First-principles data

When butylphosphonic acid adsorbed on model SiOCH: methylated a-SiO2, 2.8 Si-CH3 nm⁻², 1.4 OH nm⁻² (1.45 nm² supercell) is calculated with transition-state theory on HSE06-D3(BJ)//r2SCAN+rVV10 (remark: not checked against measurements; one patch of a glass that a learned potential made; the slab may have a lower form), the activation energy for molecular desorption from the Arrhenius equation at 250 °C is 1.26 eV, the log10 of the rate constant for non-dissociative desorption in s⁻¹ at 150 °C is 4.4, the log10 of the rate constant for non-dissociative desorption in s⁻¹ at 250 °C is 7.3, the log10 of the rate constant for non-dissociative desorption in s⁻¹ at 350 °C is 9.3 and the log10 of the rate constant for non-dissociative desorption in s⁻¹ at 450 °C is 10.6.